Computed values

Crystal; Symmetry; System; Method; Result
ordered ZnS0.5Se0.5; No. 156; -; DFT (PBEsol); cell volume per atom 21 Å³ per atom
TiMoN2; No. 164; +2% [1-100] uniaxial strain; DFT (PBE); "mean density of states in a window of roughly ±0.2 eV centred on EF 0.319 states/eV per atom; Fermi-surface average of vF 3.378 10⁵ m/s; strain-induced change in total energy 5.259 meV/atom; σ (uniaxial, tension positive) 8.481 GPa"